Computed values

O-vacancy defect near the interface of an amorphous Al2O3 film on amorphous SiO2 (2.6 Å into the a-Al2O3 from interface 1) was studied in TASK (remark: one site in one model; a nearby site is lower; a lower state of another sort isn't counted; a lower structure may be missing; the same calculation in HSE06 missed its lab check), where its transition level above valence band of amorphous Al2O3 (+2/+1) equals 2.33 eV.